Simulation summary

Cs3Li3BiSb (space group R3m); r2SCAN meta-GGA; formation enthalpy: -0.60 eV/atom
La4O5Te (space group I-4m2); HSE06 hybrid DFT; formation enthalpy: -3.29 eV/atom
Rb3As2Cl9 (space group #164); r2SCAN+rVV10; formation enthalpy: -1.55 eV/atom
Sc2NiRh (space group #225); DFT (PBE); formation enthalpy: -0.74 eV/atom